Computed values

Formula	Space group	Case	Theory	Result
Zn3Pt2Pd2Mn	Pmmm	-	GGA-PBEsol	formation energy per atom -0.48 eV/atom
Y2LaPS2	P1	-	GGA-PBEsol	formation energy per atom -2.03 eV/atom
AuLaSrSTe2 (010)	Cmcm	7.2 Å thin film	GGA-PBEsol	valence band maximum below the vacuum level 3.94 eV
InZr4GeN2 (11-20)	P-6m2	4.9 Å thin film	MACE-MPA-0 (machine-learned potential)	γ_surf 1.56 J m-2